Crystal, System, Functional, Remark, Result
Sb atom occupying an W site in amorphous W2C, site-averaged, RPBE on r2SCAN geometries, not checked against measurements; a learned potential made the glass; only 1 site gave a value; sites were chosen for an easy hop of the host's atom, "vacancy-mediated migration barrier into an adjacent W vacancy 0.78 eV; difference in vacancy-mediated diffusion activation energy from W self-diffusion, taken as barrier difference less vacancy binding energy 0.34 eV"
K atom occupying an W site in amorphous WSi2, site-averaged, RPBE on r2SCAN geometries, not checked against measurements; a learned potential made the glass; only 2 sites gave a value; sites were chosen for an easy hop of the host's atom, vacancy-mediated migration barrier into an adjacent W vacancy 1.29 eV